DFT results

Within r2SCAN, Au$_{3}$Ge [No. 59] (remark: doubtful: it relaxed to a cell whose proportions differ from the given one's by over 8%) is found to have a volume of 17.9 Å³ per atom.